| Formula | Symmetry | Case | Method | Remark | Result |
|---|---|---|---|---|---|
| BiLa2Te | I41/amd | - | WC | - | electronic density of states near the Fermi level (within about 0.2 eV) 0.457 states/eV per atom |
| ZrCo2Si2 | I4/mmm | W incorporated on the Zr sublattice, 1 in every 5 substituted | r2SCAN+rVV10 | - | substitution energy E_sub 3.5 eV |
| MoSc5N6 | C2/m | - | GGA-PBEsol | - | electronic density of states near the Fermi level (within about 0.4 eV) 0.362 states/eV per atom; isotropic shear modulus μ (Hill approximation) 172.3 GPa; isotropic Young's modulus in the Voigt–Reuss–Hill (VRH) scheme 416.4 GPa; Hill-averaged Poisson ratio 0.208; polycrystalline longitudinal sound velocity 9.458 km/s; aggregate shear-wave velocity VS 5.742 km/s |
| (11-20)-oriented ZnNi2Co surface | R-3m | 6.3 Å thick | HSE06 | doubtful: it includes the strain energy of another functional's geometry | surface energy per unit area 1.3 J/m² |
| Zr2MnIn2Se6 | C2/m | - | GGA-PBEsol | - | total magnetic moment per atom 0.4 μB/atom |
| Al6Au3Co | P3m1 | Cd incorporated on the Au sublattice (next to 7 Al), 1 in every 12 substituted | HSE06 | - | electronic density of states near the Fermi level (within about 0.4 eV) 0.184 states/eV per atom |
| ScPdNi4 | F-43m | neutral Ni-on-Pd antisite, 24-atom cell | HSE06 | - | electronic density of states near the Fermi level (within about 0.4 eV) 0.687 states/eV per atom |
| BaNi2Ge | R-3m | - | HSE06 | - | electronic density of states near the Fermi level (within about 0.2 eV) 0.588 states/eV per atom; mean magnitude of the group velocity on the Fermi surface 5.218 10⁵ m/s |